Calculated properties

compound; symmetry; case; method; remark; result
wurtzite GaN; P63mc; Ge on Ga's site next to a vacancy of Ga, charge -1, spin 1/2, about Cs symmetry, nucleus: Ga with 4 N at 1.92 to 1.98 Å, 1.92 Å from the atom with the most spin, mean of 2 alike; HSE06; the isotropic part lacks core polarization; "isotropic ⁶⁹Ga hyperfine coupling a -96.7 MHz; axial ⁶⁹Ga hyperfine coupling b (A∥ = a + 2b) 0.96 MHz"
pseudomorphic Os on bare WC(0001), ending in W; -; 2 monolayers; r2SCAN+rVV10; -; "work function 5.02 eV; shortest distance from the first layer to substrate W 2.76 Å; Bader charge per atom of the first layer -0.23 e; magnitude of the top layer's Hirshfeld spin moment per atom 0.00 μB; top layer's d-band centre relative to the Fermi level -1.53 eV"
rutile SnO2; -; C atom occupying a Sn lattice site (C_Sn); HSE06; -; "highest stable charge 1 e; lowest stable charge 0.00 e"
RuSi; Pm-3m; randomly located ruthenium vacancy defects (V_Ru), Ru-site fraction 6%, overall site fraction 2.8/100; PBEsol; -; "root-mean-square displacement of the atoms from their lattice sites 0.06 Å; largest principal strain against the perfect crystal at equal volume (in any cell, uncertain by up to 2 points) 0.1 %"
the reaction WOF4* + SiH3* → WOF3* + SiH3F* on W(110); -; -; r2SCAN+rVV10//rev-vdW-DF2; this method puts whole depositions too far uphill; reaction energy (each species adsorbed separately) -1.16 eV
interstitial H in amorphous InGaZnO4 of low density (4.75 g/cm³); -; mean over sites; HISS; "a learned potential made the glass; not checked against measurements"; transition level below conduction band (+1/-1, counting only the hydride at -1) -0.29 eV
gas-phase reaction Sn(OiPr)4 + H2S → Sn(OiPr)3(SH) + iPrOH; -; -; ωB97M-V//PBE0-D3(BJ); "not checked against measurements; the barrier from the reactants' complex may be much higher"; "activation enthalpy at 298 K (one step, from separated reactants) 9.2 kJ/mol; Gibbs energy of activation at 298 K and 1 bar (one step, from separated reactants) 51 kJ/mol; Gibbs energy of activation at 500 K and 1 bar (one step, from separated reactants) 80 kJ/mol; Gibbs energy of activation at 700 K and 1 bar (one step, from separated reactants) 109 kJ/mol"
oxygen on nitrogen's site in a stack of monoclinic HfO2(001) sandwiched between TiN(111) electrodes; -; depth in electrode 3.5 Å (from interface 1), coordination 6 Ti, sheet density 6.3×10¹³ cm⁻²; PBEsol; "one site in one model; the oxide holds a little charge at the Fermi level; only its sign was checked against measurements"; shift of the electron barrier (positive if the effective work function rises) -0.01 eV